1. B4N3P (Amm2): r²SCAN lowest zone-centre optic mode frequency (negative when imaginary) 301.5 cm^-1
2. Na2LiS3 (Amm2): SCAN calculated smallest valence-to-conduction band gap at the same k-point 1.983 eV
3. Mn$_{2}$FeNi (#123): GGA-PBEsol a-axis length 2.830 angstrom, lattice parameter c 5.597 angstrom, density ρ 8.312 g/cm^3, mean nearest-neighbor separation 2.432 angstrom
4. 1T-hafnium diselenide: optB88-vdW arithmetic mean of the Voigt and Reuss shear moduli 24.92 GPa, aggregate Young's modulus Y (VRH) 61.43 GPa, single-crystal elastic constant C11 120.6 GPa, single-crystal elastic constant C12 25.58 GPa, single-crystal elastic constant C13 12.27 GPa
5. ZrSi$_{2}$N$_{4}$ (#160), +1.2% biaxial strain in the (0001) plane: HSE06@PBE calculated bandgap energy 3.3 eV
6. GeSi5C5Sn (P3m1): PW91 electronic density of states near the Fermi level (within about 0.4 eV) 0.121 states/eV per atom
7. HgCdSSe (Pmm2), on the lattice of HgZnSSe: GGA-PBEsol lowest zone-centre optic mode frequency (negative when imaginary) -33.41 cm^-1
8. NiAs-type nickel bismuthide: GGA-PBEsol a-axis length 4.105 angstrom, lattice parameter c 5.169 angstrom, density ρ 11.78 g/cm^3, mean nearest-neighbor separation 2.642 angstrom, shortest bond length from Ni to its first coordination sphere 2.585 angstrom, maximum distance from Ni to its first-shell neighbors 2.700 angstrom; vs lab value: a = 4.07, c = 5.35 Å (NiAs type)